Calculated properties

Fe2Ni7 intermetallic in P-62m, #189, +2.4% biaxial strain in the (10-10) plane | r²SCAN | average volume per atom 11.2 Å³/atom